Ta5Mo2, (001) slab, about 14 Å thick ({310} on the underlying cubic axes), with V for the outermost Ta
functional: LDA
density of states within about 0.2 eV of the Fermi energy: 0.915 states/eV per atom

orthorhombic Ba2Pt3Ga (Pmm2, no. 25), neutral barium self-interstitial (Ba_{i}), 24-atom cell, from the pure elements
functional: LDA
remark: doubtful: it includes the strain energy of another functional's geometry
defect formation enthalpy ΔH_f: 0.82 eV

MgHgTe2 (Pmn21)
functional: mBEEF
volume: 34.2 Å^3/atom

monoclinic Ba2V2O7 (C2/m, no. 12)
functional: r2SCAN+rVV10
volume: 17.9 Å^3/atom

rhombohedral ZrTiSnS6 (R3, no. 146), freestanding sheet, 1 layer
functional: PET-OMat-S (machine-learned potential)
remark: doubtful: it includes the strain energy of another functional's geometry
ΔH_f: -1.01 eV/atom

cubic NaBaIrH6 (F-43m, no. 216), nickel substituting for iridium (Ni_{Ir}), 1 in 4
functional: GGA-PBEsol
remark: doubtful: the moment doesn't fit the electron count, so bands are partly filled on this k-mesh
total spin moment per cell: 0.850 Bohr magnetons
largest local spin magnetic moment μ_spin: 0.252 Bohr magnetons

orthorhombic LaSc2Ga4 (Immm, no. 71), (100) surface plane, 6.1 Å film
functional: HSE
density of states within about 0.2 eV of the Fermi energy: 0.602 states/eV per atom

TiNb2Ru3 (P-3m1), (10-10) surface, 3.8 Å film
functional: r2SCAN+SOC
E_surf: 2.54 J/m^2